Simulation summary

At the PBEsol level, NiPdCoFe3 (#99) shows an electronic DOS in a window of about ±0.2 eV centered on the Fermi energy of 1.085 states/eV per atom, a near-EF spin polarization of -70.87 % and a maximum local spin moment of 2.844 μB.
At the r2SCAN level, Pd3PtGe2 (#187) shows a cell volume per atom of 15.1 Å^3/atom.
According to WC, Nb2Na2SeS5 (#8) (remark: doubtful: it includes the strain energy of another functional's geometry) has an E_f of -1.09 eV atom⁻¹.
At the r2SCAN level, V2Nb2B3 (#12) shows a cell volume per atom of 12.3 Å^3/atom.
At the revTPSS level, CaZrTi2O7 (C2) shows a cell volume per atom of 14.3 Å^3/atom.
At the HISS level, Al2SnC (#166) (on the lattice of GaAl2C) shows an electronic DOS in a window of about ±0.2 eV centered on the Fermi energy of 0.198 states/eV per atom and a Fermi-surface average of vF of 11.48 10⁵ m/s.
According to PBEsol, LaPtIn4Ga2 (P4/mmm) has a cell volume per atom of 22.3 Å^3/atom.
According to HSE06+D3, CH7N7O4 (#7) (at 1.5 GPa) has a calculated smallest valence-to-conduction band gap at the same k-point of 3.630 eV.
At the PBEsol level, K5CuO2Te (P4/mmm) shows a me* of 0.57 m₀.
At the PBEsol level, ZnAgSc2 (#51) (+1% biaxial strain in the (001) plane) shows an electronic DOS in a window of about ±0.2 eV centered on the Fermi energy of 0.881 states/eV per atom, a strain-induced change in total energy of 1.730 meV atom⁻¹ and an average in-plane stress (σxx + σyy)/2 (tensile > 0) of 1.461 GPa.
According to PBEsol, ZrCdMg2 (P4/mmm) has an electronic DOS in a window of about ±0.2 eV centered on the Fermi energy of 0.808 states/eV per atom, a Fermi-surface average of vF of 3.686 10⁵ m/s, a VRH shear modulus G of 29.77 GPa, a VRH Young's modulus of 78.01 GPa, a second-order elastic constant C11 of 85.76 GPa and a second-order elastic constant C12 of 74.57 GPa.
At the PBEsol level, B5P2NSb2 (#160) shows a cell volume per atom of 13.0 Å^3/atom.
At the rev-vdW-DF2 level, Ta2Zr3Hf3N2 (#69) shows an E_f of -0.82 eV atom⁻¹.
According to mBEEF, SnAl4SiTe2 (#82) (on the lattice of Al4SnSiSe2) has a me* of 0.31 m₀.
According to r2SCAN, Fe2Ir5Si (Pbam) (remark: not the ground state) has a polycrystalline longitudinal sound velocity of 5.021 km/s, a transverse sound velocity vt of the polycrystalline aggregate of 2.486 km/s and a θD from the mean sound velocity of 348.2 K.
According to MACE-MPA-0 (machine-learned potential), Al5Ni3Co3Ge (#35) has a lowest zone-centre optic mode frequency (negative when imaginary) of 107.4 cm-1.
According to HSE06+D3(BJ), TaW2S2Se4 (P3m1) (at 2 GPa) has an electronic DOS in a window of about ±0.2 eV centered on the Fermi energy of 0.225 states/eV per atom.
According to PBEsol, PtNi2In4 (R-3m) has an electronic DOS in a window of about ±0.2 eV centered on the Fermi energy of 0.554 states/eV per atom.
According to GLLB-SC, Ge2Sn3S6Se4 (#156) (on the lattice of Ti2Sn3S6Se4) has a calculated smallest valence-to-conduction band gap at the same k-point of 1.119 eV.
At the GLLB-SC level, scheelite zirconium orthogermanate (-0.5% biaxial strain in the (001) plane) (remark: doubtful) shows an orientationally averaged effective hole mass (harmonic average) of 1.740 m₀.
According to HSE06, CrRaS2 (#129) (+1.5% biaxial strain in the (001) plane) has a total magnetic moment per atom of 1.00 μB/atom.
At the MACE-MPA-0 (machine-learned potential) level, Gd6TaO12 (R-3) shows a cell volume per atom of 14.3 Å^3/atom.
At the rSCAN level, Pd5Ag2Te (I4mm) (remark: doubtful: it includes the strain energy of another functional's geometry) shows an E_f of -0.14 eV atom⁻¹.
At the r2SCAN level, ZnCo3Ca2 (#166) (remark: doubtful: it includes the strain energy of another functional's geometry) shows an E_f of 0.06 eV atom⁻¹.
According to r²SCAN+D3(BJ), C8H12S4 (#2) (at 4.5 GPa) (remark: doubtful: the cell isn't fully relaxed) has a calculated energy band gap of 1.42 eV.
At the MACE-MPA-0 (machine-learned potential) level, Cu5Ru3Ta8 (#99) shows a K0 of 199 GPa.
At the SevenNet-0 (machine-learned potential) level, ZnHgCd3S5 (#160) shows a K0 of 55 GPa.
According to PBEsol+D3(BJ)-ATM, SrGeH6 (#225) has a lowest zone-centre optic mode frequency (negative when imaginary) of -256.0 cm-1, an average ε∞ of 3.601, a static refractive index n(0) averaged over directions of 1.898 and a birefringence Δn (ne − no) of 0.000.
According to PBEsol+DMFT, BaYFeNiO5 (P4mm) has a max. long-lived d moment (PM state) of 4.665 μB and a maximum equal-time d-shell moment of 4.697 μB.
According to GW (G0W0 from HSE06), cobaltic chloride (#148) has a calculated energy band gap of 4.58 eV.
At the PBEsol level, H4MnSb3NS6 (R3) shows a me* of 0.40 m₀.
At the r2SCAN level, Al3Co3NbTi (#25) (remark: doubtful) shows a calculated energy band gap of 0.00 eV.